First-principles data

[PET-OMat-S (machine-learned potential)] In6S7 (space group P2_1/m): enthalpy of formation = -0.5 eV atom⁻¹
[PBEsol] ordered Ge1.5Sn1.5N4 (space group R-3m): enthalpy of formation = 0.0 eV atom⁻¹
[PBEsol] Mg3PAs (space group Cmme): enthalpy of formation = -0.5 eV atom⁻¹
[LDA] orthorhombic CsPbBr3 (space group Pnma): enthalpy of formation = -1.6 eV atom⁻¹